* metal-insulator-metal stack (amorphous SiO2, W(110) electrodes, O excess of 1.8 atoms/nm²), Si atom (bonded to 3 O at 1.66 to 1.78 Å and 1 W at 2.56 Å; 2.2 Å into the amorphous SiO2 from the electrode's outer plane) in a stack: PBEsol ΔSCF on r²SCAN geometries (remark: atoms' shifts narrowly missed their lab check; one small model of the interface; the stack has a lower, rebuilt form; the oxide's binding energies are probably too high) core-level Si 2p binding energy (from the Fermi level, calibrated to one measured line) 101.27 eV
* SiO2 on Si(110) (model 2), mean line of the regular Si atoms inside the Si in a stack: PBEsol ΔSCF on HSE06 geometries (remark: one small model of the interface) core-level Si 2p binding energy (from the valence band maximum of Si, calibrated to one measured line) 99.60 eV
* Si3N4 on Si(001), mean line of the regular Si atoms inside the amorphous Si3N4 in a stack: PBEsol ΔSCF on HSE06 geometries (remark: one small model of the interface; includes this model's interface dipole) core-level Si 2p binding energy (from the valence band maximum of Si, calibrated to one measured line) 101.98 eV
* metal-insulator-metal stack (amorphous SiO2, Mo(110) electrodes, O excess of 1.8 atoms/nm²), Si atom (bonded to 3 O at 1.66 to 1.67 Å and 1 Mo at 2.62 Å; 2.1 Å into the amorphous SiO2 from the electrode's outer plane) in a stack: LAK ΔSCF on r²SCAN geometries (remark: atoms' shifts narrowly missed their lab check; one small model of the interface; the stack has a lower, rebuilt form; the oxide's binding energies are probably too high) core-level Si 2p binding energy (from the Fermi level, calibrated to one measured line) 101.65 eV
* amorphous SiO2 on (010) β-Ga2O3, mean line of the regular Si atoms inside the amorphous SiO2 in a stack: HSE06 ΔSCF (remark: one small model of the interface) core-level Si 2p binding energy (from the valence band maximum of β-Ga2O3, calibrated to one measured line) 99.70 eV
* HfO2 on Si(001), mean line of the regular Si atoms inside the Si in a stack: r²SCAN ΔSCF on HSE06 geometries (remark: one small model of the interface) core-level Si 2p binding energy (from the valence band maximum of Si, calibrated to one measured line) 99.31 eV
* SiO2/Si0.75Ge0.25(110) stack with the Si0.75Ge0.25 coherently strained to silicon, mean line of the regular Si atoms inside the amorphous SiO2 in a stack: r²SCAN ΔSCF on HSE06 geometries (remark: one small model of the interface; includes this model's interface dipole) core-level Si 2p binding energy (from the valence band maximum of Si0.75Ge0.25, calibrated to one measured line) 103.55 eV
* amorphous SiO2 film with TiN(001) top and bottom electrodes and 1.7 × 10¹⁴ cm⁻² of extra oxygen, Si atom (bonded to 1 H at 1.58 Å, 4 O at 1.71 to 1.89 Å and 1 N at 1.94 Å; bonded to the added H; 2.1 Å into the amorphous SiO2 from the electrode's outer plane) at interstitial H (2.0 Å into the amorphous SiO2 from the electrode's outer plane) in a stack: LAK ΔSCF on r²SCAN geometries (remark: atoms' shifts narrowly missed their lab check; one small model of the interface; the oxide's binding energies are probably too high) core-level Si 2p binding energy (from the Fermi level, calibrated to one measured line) 103.15 eV